At the r2SCAN+rVV10 level, t-phase (P42/nmc) ZrO<sub>2</sub> with Gd and Ge dopants on 6.25% and 3.12% of the cation sites and compensating vacancies on 1.56% of the O sublattice (fully relaxed, single Zr<sub>29</sub>Gd<sub>2</sub>GeO<sub>63</sub> SQS) (remark: not checked against measurements) shows a mean optical permittivity of 5.01.
According to PBEsol, monoclinic (P21/c) ZrO2 with Ce on 12.5% of the cation sites, with the dopants clustered on neighbouring sites (stress-free, Zr28Ce4O64 cell) (remark: not checked against measurements) has a mean optical permittivity of 5.56.
At the PBEsol level, P21/c ZrO<sub>2</sub> with 12.5% of the cations replaced by Y and 12.5% by Nb (fully relaxed, single Zr<sub>24</sub>Y<sub>4</sub>Nb<sub>4</sub>O<sub>64</sub> SQS) (remark: not checked against measurements) shows a mean optical permittivity of 5.40.
At the r²SCAN level, P21/c ZrO<sub>2</sub> with 3.12% of the cations replaced by Mg and 3.12% by W (fully relaxed, single Zr<sub>30</sub>MgWO<sub>64</sub> SQS) (remark: not checked against measurements) shows a mean optical permittivity of 4.88.
According to HSE06, tetragonal (P42/nmc) HfO<sub>2</sub> co-doped with 3.12 at.% Gd and 3.12 at.% Ta (cation basis) (fully relaxed, single Hf<sub>30</sub>GdTaO<sub>64</sub> SQS) (remark: not checked against measurements; the tetragonal cell is distorted, and is tetragonal only on average; the cell is held, and may deform if free) has a mean optical permittivity of 4.45.
According to r2SCAN+rVV10, P21/c ZrO<sub>2</sub> with 3.12% of the cations replaced by Ca and 3.12% by Mo (fully relaxed, single Zr<sub>30</sub>CaMoO<sub>64</sub> SQS) (remark: not checked against measurements) has a mean optical permittivity of 4.99.
According to r2SCAN+rVV10, tetragonal (P42/nmc) ZrO2 with Y on 9.38% of the cation sites and V on 9.38% of the cation sites (stress-free, one quasi-random Zr26Y3V3O64 cell) (remark: not checked against measurements) has a mean optical permittivity of 5.15.
According to r2SCAN+rVV10, monoclinic (P21/c) HfO2 with Nd on 12.5% of the cation sites and compensating vacancies on 3.12% of the O sites (stress-free, one quasi-random Hf28Nd4O62 cell) (remark: not checked against measurements) has a mean optical permittivity of 4.51.
At the PBEsol level, polar orthorhombic ZrO<sub>2</sub> (space group 29) with cation-site Ba at 3.12% and compensating O vacancies on 1.56% of the O sublattice (fully relaxed, single Zr<sub>31</sub>BaO<sub>63</sub> SQS) (remark: not checked against measurements) shows a mean optical permittivity of 5.48.
At the r²SCAN level, orthorhombic Pca2_1 ZrO<sub>2</sub> with La and Y on 3.12% and 3.12% of the cation sites and compensating V_O on 1.56% of the O sites (fully relaxed, single Zr<sub>30</sub>LaYO<sub>63</sub> SQS) (remark: not checked against measurements) shows a mean optical permittivity of 4.98.
At the HSE06 level, tetragonal (P42/nmc) ZrO2 with Y on 12.5% of the cation sites and compensating vacancies on 3.12% of the O sites, with the dopants clustered on neighbouring sites (relaxed lattice, Zr<sub>28</sub>Y<sub>4</sub>O<sub>62</sub> simulation cell) shows a mean optical permittivity of 4.59.
At the r2SCAN+rVV10 level, monoclinic P21/c Hf<sub>0.5</sub>Zr<sub>0.5</sub>O<sub>2</sub> with 6.25% cation-site Lu doping and 1.56% of O sites vacant for charge compensation (fully relaxed, single Hf<sub>15</sub>Zr<sub>15</sub>Lu<sub>2</sub>O<sub>63</sub> SQS) (remark: not checked against measurements) shows a mean optical permittivity of 4.67.
According to HSE06, P21/c HfO<sub>2</sub> co-doped with 12.5% La and 6.25% Ge on the cation sublattice, charge-compensated by vacancies on 3.12% of O sites (fully relaxed, single Hf<sub>26</sub>La<sub>4</sub>Ge<sub>2</sub>O<sub>62</sub> SQS) (remark: not checked against measurements; the monoclinic phase is strongly distorted) has a mean optical permittivity of 4.20.
At the r2SCAN+rVV10 level, polar orthorhombic (Pca21) HfO2 with Sr on 6.25% of the cation sites and compensating vacancies on 3.12% of the O sites, with the dopants filling adjacent cation planes in turn, normal to the polar phase's b axis (stress-free, Hf30Sr2O62 cell) (remark: not checked against measurements) shows a mean optical permittivity of 4.62.
At the r²SCAN level, Nb,N-codoped monoclinic ZrO<sub>2</sub> (P21/c) with Nb on 12.5% of cation sites and N on 6.25% of anion sites (fully relaxed, single Zr<sub>28</sub>Nb<sub>4</sub>O<sub>60</sub>N<sub>4</sub> SQS) (remark: not checked against measurements) shows a mean optical permittivity of 5.29.
According to LDA, P21/c ZrO<sub>2</sub> co-doped with 12.5% La and 6.25% Si on the cation sublattice, charge-compensated by vacancies on 3.12% of O sites (fully relaxed, single Zr<sub>26</sub>La<sub>4</sub>Si<sub>2</sub>O<sub>62</sub> SQS) (remark: not checked against measurements) has a mean optical permittivity of 5.04.